{"formula": "NdGaO3 with the perovskite structure", "case": "orthorhombic Pnma, zero stress", "xc": "r2SCAN+rVV10", "remark": "not checked against measurements", "average Nd–ligand bond length [Å]": 2.491, "minimum Nd bond distance d_min [Å]": 2.358, "effective number of neighbours coordinating neodymium": 7.6, "maximum displacement d_max of Nd from its ideal site [Å]": 0.25, "average Ga–ligand bond length [Å]": 1.981, "minimum Ga bond distance d_min [Å]": 1.976}